Simulation summary

Zr2InAl [I-4m2] / HSE12s / mean density of states in a window of roughly ±0.2 eV centred on EF 0.344 states/eV per atom / avg. Fermi velocity vF 3.960 10⁵ m/s